Computed values

interstitial H defect in the near-interface region of an amorphous SiO₂/monolayer MoS₂ stack, depth 0.4 Å in 1L-MoS₂ (from interface 2), 1 O neighbours at q = +1, 1 S neighbours at q = -1 by HSE06+D3(BJ) (remark: one site in one model; a metastable level; this method missed its lab check; includes rebonding) -> vertical level for charge 0 → -1 above the VBM of monolayer MoS₂ 2.16 eV, Franck-Condon shift in the final state of the 0 → -1 charge transition 0.36 eV, vertical level for charge -1 → 0 above the VBM of monolayer MoS₂ 1.55 eV, Franck-Condon shift in the final state of the -1 → 0 charge transition 0.26 eV, mass-weighted displacement ΔQ between charge states 0 and -1 6.6 amu^½ Å
vacant S site near the amorphous HfO₂/monolayer MoS₂ interface, interface 1, 1.5 Å into the single-layer MoS₂, bonded to 3 Mo by HSE06+D3(BJ) (remark: one site in one model; a nearby site is lower; a lower state of another sort isn't counted; a broken-symmetry spin state; this method missed its lab check) -> vertical level for charge -1 → -2 above the VBM of monolayer MoS₂ 2.22 eV, Franck-Condon shift in the final state of the -1 → -2 charge transition 0.23 eV, vertical level for charge -2 → -1 above the VBM of monolayer MoS₂ 1.83 eV, Franck-Condon shift in the final state of the -2 → -1 charge transition 0.16 eV, mass-weighted displacement ΔQ between charge states -1 and -2 1.6 amu^½ Å